compound	space group	system	theory	remark	ionization potential [eV]
I4 In2 Sr1 (100) surface	C2/m	film thickness 12.2 Å	r2SCAN meta-GGA	-	5.85
Ba2PI	R-3m	(11-20) surface, 11.7 Å film	r2SCAN meta-GGA	-	3.11
ordered ZnS0.8Te0.2 (100) surface	I-4	film thickness 8.7 Å	HISS	-	6.57
ordered Cd0.8Zn0.2S0.2Te0.8 (100) surface	Imm2	film thickness 8.9 Å	r2SCAN meta-GGA	doubtful: the cells may differ in a second way, such as a distortion that only some of them made, so their differences needn't come from the stated change	5.47
Br6 Cs2 Ge1 (110) surface	Fm-3m	film thickness 15.1 Å	HISS+SOC	-	7.50
Bi2 Cl1 S4 Sc1 (010) surface	C2/m	film thickness 9.8 Å	GGA-PBEsol	-	5.77
ordered PtSe1.8Te0.2	Cm	2D form, 2L	HSE06+D3(BJ)	doubtful	5.41
Ir1 Si1 Te1 (100) surface	P21/c	film thickness 11.5 Å	HSEsol	-	5.48